Computed values

Calculations on Al$_3$In$_3$P$_2$As$_4$ [P3m1, no. 156] ((0001)-plane biaxial strain: +0.75%) with SevenNet-l3i5 (machine-learned potential) yield an energy relative to the unstrained cell of 1.058 meV/atom and a mean in-plane stress, positive in tension of 0.880 GPa.
Calculations on GaHgGd [P6$_3$/mmc, no. 194] with r²SCAN yield a density of states within about 0.2 eV of the Fermi level of 0.364 states/eV per atom, a spin polarisation near the Fermi level of 2.05 % and a largest spin moment on one atom of 6.947 μB.
Calculations on Zn$_2$Cu$_2$Sr$_3$As$_4$ [P$\bar{3}$m1, no. 164] ((0001)-plane biaxial strain: +1.2%) with GGA-PBEsol yield a volume of 22 Å³ per atom.
With r²SCAN, we obtain for YbAsO4 [I41/amd] (+3% uniaxial strain along [001]) (remark: 4f levels left out) a computed smallest direct gap of 4.457 eV.